Crystal, Space group, Functional, Remark, Enthalpy of mixing ΔH_mix from the Cmcm end members Na2CrO4 and Na2SO4 [meV/atom]
Na4CrSO8, Amm2, HSEsol, doubtful: it includes the strain energy of another functional's geometry, 3.388